Simulation summary

compound & case & method & Zr-O distance at the transition state (a bond that the reaction forms) [Å] & H-O distance at the transition state (a bond that the reaction forms) [Å] & H-N distance at the transition state (a bond that the reaction forms) [Å] & O-H distance at the transition state (a bond that the reaction breaks, shorter of two) [Å] & O-H distance at the transition state (a bond that the reaction breaks, longer of two) [Å] & Zr-N distance at the transition state (a bond that the reaction breaks) [Å] \\
\hline
α-cristobalite SiO2(101) with 4.9 single silanols per nm² & reaction O-Zr(C5H5)(NMe2)2* + H2O2 → O-Zr(C5H5)(NMe2)(OOH)* + HNMe2 (co-reactant's ligand exchange; following O-H* + ZrCp(NMe2)3 → O-Zr(C5H5)(NMe2)2* + HNMe2; the grafted Zr is bonded to one O of the surface), 1.63 nm² cell & r2SCAN+rVV10 & 2.40 & 1.58 & 1.43 & 1.01 & 1.11 & 2.19 \\